Simulation summary

## Te-Ge glass (17 at.% Ge, balance Te)
r2SCAN+rVV10 results
remark: a learned potential made the glass
density (d): 5.494 g/cm3
Young's modulus (Y): 18.993 GPa
mean coordination: 2.500
mean nearest-neighbour bond distance: 2.744 Å
energy of formation ΔEf: 0.092 eV atom⁻¹